First-principles data

| Compound | System | Theory | Remark | Reaction energy without zero-point or thermal corrections [eV] | Free energy change of the reaction at 200 °C, 1 bar of each gas [eV] | Free energy change of the reaction at 300 °C, 1 bar of each gas [eV] | Free energy change of the reaction at 400 °C, 1 bar of each gas [eV] |
|---|---|---|---|---|---|---|---|
| the reaction Ir(acac)3(g) + 9/2 O2(g) → Ir(s) + 15 CO(g) + 21/2 H2(g) | acac: acetylacetonate | optB88-vdW//rev-vdW-DF2 | this method missed its lab check, putting depositions too far uphill | 1.33 | -15.43 | -18.31 | -21.20 |
| reaction TiCpCl3(g) + 3 SiH4(g) → TiSi2(s) + CpH(g) + SiCl2(g) + 5 H2(g) + HCl(g) | - | RPBE//rev-vdW-DF2 | this method missed its lab check, putting depositions too far uphill | 2.76 | 0.30 | -0.17 | -0.65 |
| reaction 86/5 CuAl(s) + [Cu(Me-amd)]2(g) → 32/15 Cu9Al4(s) + 7/6 Al4C3(s) + 4 AlN(s) + 9/2 CH4(g) | Me-amd: N,N'-dimethylacetamidinate | r2SCAN+rVV10//rev-vdW-DF2 | this method missed its lab check, putting depositions too far uphill | -17.52 | -19.59 | -19.90 | -20.24 |
| reaction Ru(CH3)Cp(CO)2(g) + 8 CH3CH(CH3)OH(g) → Ru(s) + 8 CH3C(CH3)O(g) + 2 CO(g) + 6 CH4(g) | - | rev-vdW-DF2 | this method missed its lab check, putting depositions too far uphill | 0.83 | -5.48 | -6.62 | -7.74 |
| reaction MoCp2Cl2(g) + 4 Zn(C2H5)2(g) → Mo(s) + 2 Zn(C2H5)Cl(g) + 2 Zn(g) + 2 CpH(g) + 6 C2H4(g) + 2 H2(g) | - | rev-vdW-DF2 | this method missed its lab check, putting depositions too far uphill | 5.06 | -1.61 | -2.83 | -4.04 |
| reaction Cu(P(CH3)3)Cp(g) + 17/2 H2O2(g) → Cu(s) + P(CH3)3(g) + CO2(g) + 4 CO(g) + 11 H2O(g) | - | RPBE//rev-vdW-DF2 | this method missed its lab check, putting depositions too far uphill | -23.66 | -29.22 | -30.30 | -31.34 |
| the reaction ScI3(g) + 5/4 Si2H6(g) → ScSi(s) + 3/2 SiI2(g) + 15/4 H2(g) | - | optB88-vdW//rev-vdW-DF2 | this method missed its lab check, putting depositions too far uphill | 2.03 | 0.33 | 0.02 | -0.30 |
| overall reaction 5 Ti(CH3)Cl3(g) + 7 Si3H8(g) → Ti5Si3(s) + 3 SiH3CH3(g) + 15 SiH3Cl(g) + 2 CH4(g) | - | RPBE//rev-vdW-DF2 | this method missed its lab check, putting depositions too far uphill | -2.61 | -5.79 | -6.45 | -7.09 |
| reaction Ti(N(CH3)2)3Cp(g) + SiCl4(g) → TiSi(s) + 4 C2H4(g) + 3 HCN(g) + 4 HCl(g) | - | optB88-vdW//rev-vdW-DF2 | this method missed its lab check, putting depositions too far uphill | 11.18 | 3.66 | 2.28 | 0.91 |
| reaction Hf(CH3O)(MeCp)2(CH3)(g) + 1/2 Si2Cl6(g) → HfSi(s) + 2 cyclo[C(CH2)CHCHCHCH](g) + CO(g) + 1/2 H2(g) + CH4(g) + 3 HCl(g) | - | r2SCAN+rVV10//rev-vdW-DF2 | this method missed its lab check, putting depositions too far uphill | 8.47 | 3.80 | 2.96 | 2.13 |
| MoI4(g) + 6 Si2Cl6(g) → MoSi2(s) + 6 SiCl4(g) + 4 SiCl3I(g) | - | optB88-vdW//rev-vdW-DF2 | this method missed its lab check, putting depositions too far uphill | -2.54 | -4.19 | -4.49 | -4.77 |
| reaction Co(tmeda)Cl2(g) + 2/3 NH3(g) → Co(s) + CH3N(CH3)CHCHN(CH3)CH3(g) + H2(g) + 1/3 N2(g) + 2 HCl(g) | tmeda: tetramethylethylenediamine | optB88-vdW//rev-vdW-DF2 | this method missed its lab check, putting depositions too far uphill | 2.44 | 0.20 | -0.17 | -0.53 |
| reaction Ni(CH2CHCH2)Cp(g) → Ni(s) + CpH(g) + 1/3 CH3CHCH2(g) + C2H2(g) | - | rev-vdW-DF2 | this method missed its lab check, putting depositions too far uphill | 1.64 | 0.51 | 0.30 | 0.09 |
| reaction Zr(CH3)2Cp2(g) + 4 SiH3Cl(g) → ZrSi2(s) + CpH(g) + 2 SiCl2(g) + 7/2 C2H4(g) + 4 H2(g) | - | r2SCAN+rVV10//rev-vdW-DF2 | this method missed its lab check, putting depositions too far uphill | 4.69 | 1.07 | 0.33 | -0.40 |
| reaction NiCp(NO)(g) + 2 SiH2I2(g) → NiSi(s) + CpH(g) + SiI4(g) + 1/2 H2(g) + 1/2 N2(g) + H2O(g) | - | rev-vdW-DF2 | this method missed its lab check, putting depositions too far uphill | -3.55 | -3.87 | -3.97 | -4.07 |
| reaction Mo(C6H6)2(g) + 13 NH3(g) → MoN(s) + 12 HCN(g) + 39/2 H2(g) | - | rev-vdW-DF2 | this method missed its lab check, putting depositions too far uphill | 24.03 | 8.28 | 5.92 | 3.52 |